Calculated properties

[TPSS] Ta2ReS2Se4 [P3m1, no. 156] (remark: doubtful: it includes the strain energy of another functional's geometry): ΔEf = -0.60 eV atom⁻¹
[r2SCAN] Mn5Ni [Amm2] (remark: doubtful: a missing or small moment may come from starting with too little spin, or none): ΔEf = 0.44 eV atom⁻¹
[LDA] SbPbF7 [P-1, no. 2] (remark: doubtful: it includes the strain energy of another functional's geometry): ΔEf = -2.34 eV atom⁻¹
[HSE06] Ba4Sn [I4/m, no. 87]: ΔEf = -0.33 eV atom⁻¹